| crystal | space group | functional | result |
|---|---|---|---|
| PdAu2In2 | R-3m | DFT-r2SCAN | absolute value of eQV_zz/h at the gold nucleus 34.4 MHz; highest Au NQR frequency 17.2 MHz |
| La2IrPd3Sn4 | P-4m2 | DFT-r2SCAN | absolute value of eQV_zz/h at the iridium nucleus 190 MHz; highest Ir NQR frequency 94.8 MHz |
| Cd2FeGeO4 | P1 | r²SCAN+U shifted to the HSE06 gap | direct contribution to the absorption coefficient at 589 nm 4.9 per μm |
| Ba3O2Cl | C2/m | DFT-HSE06 | calculated band gap 0.77 eV |